DFT results

Calculations on copper tantalum sulfide (I$\bar{4}$2m, #121) with DFT-HSE06 yield a calculated least direct gap of 1.81 eV, a calculated band gap with spin-orbit coupling of 1.58 eV, a density of 5.39 g/cm³ and an energy above competing phases of 94 meV/atom. Experimentally, Cu3TaS4 (sulvanite, P-43m) has a band gap of 2.75 eV.

Calculations on a (0001)-oriented Ba$_3$Ni$_{17}$Ga$_{10}$ surface (R$\bar{3}$m, #166) (ISPIN = 1) with DFT-r2SCAN yield a surface energy of 0.84 J/m2.